DFT results

HfGeO4 (hafnium germanate) in P-42_1m was studied in MACE-MPA-0 (machine-learned potential), where its C44 equals 103.4 GPa, its Voigt-Reuss-Hill Poisson ratio ν_VRH equals 0.274, its vL (polycrystal) equals 6.388 km s⁻¹, its aggregate shear-wave velocity VS equals 3.567 km s⁻¹ and its θD from elastic constants equals 529.7 K. Within PBEsol, GaNi2Al in Fm-3m is found to have a C44 of 115.7 GPa and a Voigt-Reuss-Hill Poisson ratio ν_VRH of 0.344. Within SevenNet-0 (machine-learned potential), Mg2Cd3Zn3O8 in P3m1 is found to have a C44 of 22.79 GPa. Within PBEsol, Ga2NP in P-4m2 is found to have a C44 of 84.31 GPa. Within MACE-MPA-0 (machine-learned potential), CuMnS2 in R-3m is found to have a C44 of 21.33 GPa, a highest zone-center phonon frequency of the computed cell of 399.7 cm⁻¹, a Voigt-Reuss-Hill Poisson ratio ν_VRH of 0.285, a vL (polycrystal) of 4.806 km s⁻¹, an aggregate shear-wave velocity VS of 2.637 km s⁻¹ and a θD from elastic constants of 342.6 K. Within MACE-MPA-0+D3(BJ) (machine-learned potential), Cu2HgSiSe4 in I-4 is found to have a C44 of 24.77 GPa, a Voigt-Reuss-Hill Poisson ratio ν_VRH of 0.371, a vL (polycrystal) of 3.795 km s⁻¹, an aggregate shear-wave velocity VS of 1.719 km s⁻¹ and a θD from elastic constants of 204.5 K. PdFe in R-3m was studied in EAM (force field), where its C44 equals 46.03 GPa, its Voigt-Reuss-Hill Poisson ratio ν_VRH equals 0.361, its vL (polycrystal) equals 4.888 km s⁻¹, its aggregate shear-wave velocity VS equals 2.282 km s⁻¹ and its θD from elastic constants equals 323.1 K. GaAl6BN8 in P-42m was studied in PET-OMAD-S (machine-learned potential), where its C44 equals 170.9 GPa, its Voigt-Reuss-Hill Poisson ratio ν_VRH equals 0.252, its empirically estimated Vickers hardness equals 18.69 GPa, its vL (polycrystal) equals 10.05 km s⁻¹, its aggregate shear-wave velocity VS equals 5.784 km s⁻¹ and its θD from elastic constants equals 889.3 K.